tetragonal TlInSe2 (I4/mcm) by HSE06 with spin-orbit coupling where it matters, averaged at 300 K, over all directions → avg. mh* at the HSE06 level 0.51 m_0
Sn0.125Ge0.875/Ge0.71875Si0.28125 heterojunction, (001) orientation, at the in-plane lattice constant of Ge0.9Sn0.1 by HSE06 + SOC → electron barrier from Sn0.125Ge0.875 into Ge0.71875Si0.28125 0.0258 eV, hole barrier from Sn0.125Ge0.875 into Ge0.71875Si0.28125 0.208 eV, calculated bandgap of Sn0.125Ge0.875 0.280 eV, calculated bandgap of Ge0.71875Si0.28125 0.514 eV
TiN(100)/Ba2ZnN2(001), lattice match 2 by r²SCAN+rVV10 (remark: this method failed a lab check: work of separation) → work per unit area to separate the interface into two free surfaces 0.893 J/m^2
Ta(110)/anti-rutile-type Ti2N(110) stack by r²SCAN+rVV10 → reversible work per unit area to separate the interface into two free surfaces 3.87 J/m^2, adhesion work (no more than twice the surface energy of the metal) 3.87 J/m^2, θc 69.3 degrees, interfacial distance 1.69 Å
ZnSe(110)/CuGaS2(101) by r²SCAN+rVV10 → work per unit area to separate the interface into two free surfaces 0.620 J/m^2, shortest film–substrate distance 2.32 Å, interface dipole barrier -0.0360 eV
KNbO3/Ag0.5K0.5TaO3 heterojunction, (001) orientation, at the in-plane lattice constant of KNbO3 by a dielectric-dependent hybrid + SOC → hole barrier from KNbO3 into Ag0.5K0.5TaO3 -0.0629 eV, calculated bandgap of KNbO3 2.89 eV, calculated bandgap of Ag0.5K0.5TaO3 3.58 eV
Fe2O3(0001)/InP(111)A junction, lattice match 2 by r²SCAN+rVV10 with HSE06 band edges → hole barrier from Fe2O3 into InP -1.77 eV, electron barrier from InP into Fe2O3 0.288 eV
Pm-3m TmMg(110) on P-3m1 Ge2Sb2Te5(0001) by r²SCAN+rVV10 (remark: this method failed a lab check: work of separation) → work per unit area to separate the interface into two free surfaces 1.70 J/m^2